Simulation summary

When randomly distributed B_N substitutional defects in trigonal Ta2N (space group P-3m1) (c = 12.1/100 per lattice site, or 36% relative to N sites only) is calculated with DFT-PBEsol, the typical dNN(B–B) is 3.10 Å, the typical separation of B from its nearest N neighbour is 3.09 Å, the typical separation of B from its nearest Ta neighbour is 2.20 Å, the typical dNN(N–N) is 3.09 Å, the typical separation of N from its nearest Ta neighbour is 2.16 Å and the typical dNN(Ta–Ta) is 2.97 Å.